- an NbOI2-type monolayer of NbOI2, at +4% strain along the metal-oxygen chain axis with the other axis held, relaxed from a polar start: LDA (remark: not checked against measurements) lattice vector length along the metal-oxygen chain axis 3.987 Å, halogen-bridged lattice constant 7.402 Å, thickness d (outermost atomic plane to outermost atomic plane) 4.50 Å, dimerization of the metal atoms, long minus short metal–metal separation across the halogen bridges 1.215 Å, 2D in-plane polarization Pin 182 pC/m, mean effective charge of a metal cation over its polar off-centre shift 8.9 e